Compound, System, Theory, Remark, Result
a free-standing (101) film of 8 cation layers cut from polar orthorhombic (Pca21) ZrO2, "polar axis c, with 2 × (OH⁻ added on the positive face and H⁺ added on the negative face) per 37 Å² cell", LDA on r2SCAN+rVV10 geometries, not checked against measurements; includes the effect of the field from its faces' net charge; the bare film is only metastable; it may have no barrier to the lower form; only metastable, "energy change from the bare film (per pair of charges put on the faces, taking up H2O, negative if favorable) -2.349 eV"
a free-standing (112) film of 8 cation layers cut from tetragonal (P42/nmc) Hf0.5Zr0.5O2, "indexed on a 3.6 × 3.6 × 5.2 Å cell, Hf and Zr in alternate planes, with 1 HCl taken up on each face per 37 Å² cell", one-shot HSE06 on r2SCAN+rVV10 orbitals and geometries, "not checked against measurements; it may have no barrier to the lower form; rough, as the bare film leaves this phase; only metastable", "energy change from the bare film (per HCl taken up, negative if favorable) -2.092 eV"
Pca2_1 HfO2 (011) slab in vacuum (4 cation layers), "polar c axis, 37 Å² surface cell with 3 H2O adsorbed per face and 1 H⁺ moved from the P+ face to the P− face", one-shot HSE06 on r2SCAN+rVV10 orbitals and geometries, not checked against measurements; the bare film is only metastable, "energy change from the bare film (per cell, taking up H2O, negative if favorable) -8.354 eV"